Computed values

We ran r2SCAN meta-GGA on Ti6IrBi [Pm-3] (+1.5% biaxial strain in the (001) plane) (remark: without LO-TO splitting) and found that its highest-frequency Γ mode without LO–TO splitting is 314 cm-1.

When CuRh3Al4 [Pmmm] is calculated with HSE06 hybrid DFT (remark: without LO-TO splitting), the highest-frequency Γ mode without LO–TO splitting is 340 cm-1.

We ran HSE06 hybrid DFT on CoNbTiSi2 [I-4m2, #119] (remark: without LO-TO splitting) and found that its highest-frequency Γ mode without LO–TO splitting is 560 cm-1.

When A15 V3Pt [Pm-3n] (+1.5% uniaxial strain along [110], other dimensions held) is calculated with DFT (PBEsol) (remark: without LO-TO splitting), the highest-frequency Γ mode without LO–TO splitting is 285 cm-1.

When Be3CdZn2Se6 [P3m1] is calculated with PET-OMat-S (machine-learned potential) (remark: without LO-TO splitting), the highest-frequency Γ mode without LO–TO splitting is 533 cm-1.

When InLa3Cd2 [P4/mmm, #123] is calculated with DFT (PBEsol) (remark: without LO-TO splitting), the highest-frequency Γ mode without LO–TO splitting is 105 cm-1.

When SnAgBa [P63/mmc, #194] is calculated with DFT (PBEsol) (remark: without LO-TO splitting), the highest-frequency Γ mode without LO–TO splitting is 159 cm-1.

We ran DFT (PBEsol) on AlGa3P2N2 [Amm2, #38] (remark: without LO-TO splitting) and found that its highest-frequency Γ mode without LO–TO splitting is 545 cm-1.

When MnCr3Hf2 [R-3m, #166] (+1.2% uniaxial strain along [11-20]) is calculated with r2SCAN meta-GGA (remark: without LO-TO splitting), the highest-frequency Γ mode without LO–TO splitting is 350 cm-1.

When Ca2SrNSb [P4/mmm, #123] is calculated with PET-OMAD-S+D3(BJ) (machine-learned potential) (remark: without LO-TO splitting), the highest-frequency Γ mode without LO–TO splitting is 339 cm-1.

We ran HSE06 hybrid DFT on MgIn2Se4 [Fd-3m] (remark: without LO-TO splitting) and found that its highest-frequency Γ mode without LO–TO splitting is 255 cm-1.

When Sn2CdMgP2As2 [P1, #1] (-1.5% uniaxial strain along [100]) is calculated with HSE06 hybrid DFT (remark: without LO-TO splitting), the highest-frequency Γ mode without LO–TO splitting is 358 cm-1.

When NaK3O2 [P-4m2, #115] is calculated with DFT (PBEsol) (remark: without LO-TO splitting), the highest-frequency Γ mode without LO–TO splitting is 311 cm-1.

We ran CHGNet 0.3.0 (machine-learned potential) on cobalt distannide [I4/mcm, #140] (remark: without LO-TO splitting) and found that its highest-frequency Γ mode without LO–TO splitting is 105 cm-1.

We ran r2SCAN meta-GGA on ZnCd2Te3 [P3m1, #156] (remark: without LO-TO splitting) and found that its highest-frequency Γ mode without LO–TO splitting is 178 cm-1.

When HgK2SiS2Se2 [C2, #5] is calculated with r2SCAN meta-GGA (remark: without LO-TO splitting), the highest-frequency Γ mode without LO–TO splitting is 518 cm-1.